* an adlayer of NH2 on Si/Ti-terminated Ti5Si3(0001), 1.44 nm² cell: rev-vdW-DF2 (remark: the program warned about an electronic state) work function (6.9 per nm²) 3.11 eV, mean Bader charge per adsorbate (6.9 per nm²) -0.65 e, work function (8.3 per nm²) 2.71 eV, mean Bader charge per adsorbate (8.3 per nm²) -0.69 e, work function (9.7 per nm²) 2.81 eV, mean Bader charge per adsorbate (9.7 per nm²) -0.69 e
* cubic elemental rhodium (Fm-3m, cubic), freestanding 1.21 nm (110) film, 9 atomic layers, with 9.8 F atoms/nm² adsorbed in an ordered layer on the top face: PBEsol on rescaled r2SCAN geometries (remark: this method missed its lab check on elements' work functions) work function (mean of the top and bottom faces) 5.78 eV
* cubic platinum dialuminide (Fm-3m, cubic), freestanding [110]-oriented nanowire, 0.76 nm in diameter,, 11 atoms per repeat, as Al7Pt4: r²SCAN (remark: this method missed its lab check on elements' work functions; magnetic here, unlike the bulk, perhaps spuriously) work function 4.27 eV
* cubic gold dialuminide (Fm-3m, cubic), freestanding 0.69 nm (111) film, 6 atomic layers, both faces Al-terminated and cut 0.87 Å above the next Au layer: RPBE on rescaled r2SCAN geometries (remark: this method missed its lab check on elements' work functions) work function 4.21 eV
* OsAl (Pm-3m), free-standing 0.75 nm thick (100) film, 5 atomic layers, both faces Al-terminated: PBEsol on rescaled r2SCAN geometries (remark: this method missed its lab check on elements' work functions) work function 3.10 eV